Calculated properties

Calculations on the Ti_Y defect in LaYO2 (R-3m) (1 in 7) with r2SCAN (remark: doubtful: the moment doesn't fit the electron count, so bands are partly filled on this k-mesh) yield a total spin moment per cell of 1.223 Bohr magnetons and a largest local spin magnetic moment μ_spin of 0.772 Bohr magnetons.

Calculations on the neutral V_N defect (site 5 of 5) in ordered Ga0.4Al0.6N (R3m) (40-atom cell) with PBEsol (remark: doubtful: the moment doesn't fit the electron count, so bands are partly filled on this k-mesh) yield a total spin moment per cell of 0.531 Bohr magnetons and a largest local spin magnetic moment μ_spin of 0.020 Bohr magnetons.

With rVV10, we obtain for Sb substituting for S (next to 2 In and 1 Sc) in ScInS3 (Cc) (1 in 18) a total spin moment per cell of 1 Bohr magnetons and a largest local spin magnetic moment μ_spin of 0.307 Bohr magnetons.

Calculations on the Sn_Fe defect in naquite (iron monosilicide) (1 in 16) with BLYP yield a total spin moment per cell of 2.007 Bohr magnetons and a largest local spin magnetic moment μ_spin of 0.457 Bohr magnetons.

With rVV10, we obtain for Br substituting for Se (site 2 of 4) in In3Ga5Se4S4 (P3m1) (1 in 12) (remark: doubtful) a total spin moment per cell of 0.371 Bohr magnetons and a largest local spin magnetic moment μ_spin of 0.039 Bohr magnetons.

With LDA, we obtain for the Mn_Ru defect in Na4RuH6 (R-3c) (1 in 4) a total spin moment per cell of 1 Bohr magnetons and a largest local spin magnetic moment μ_spin of 1.020 Bohr magnetons.

With PBEsol, we obtain for the neutral Mn_Se defect in CuMn2InSe4 (I-42m) (32-atom cell) (remark: doubtful: the moment doesn't fit the electron count, so bands are partly filled on this k-mesh) a total spin moment per cell of 4.334 Bohr magnetons and a largest local spin magnetic moment μ_spin of 4.071 Bohr magnetons.

Calculations on the In_W defect in WMo3Se7Te (P3m1) (1 in 4) with r2SCAN+D3(BJ)-ATM (remark: doubtful) yield a total spin moment per cell of 0.111 Bohr magnetons and a largest local spin magnetic moment μ_spin of 0.021 Bohr magnetons.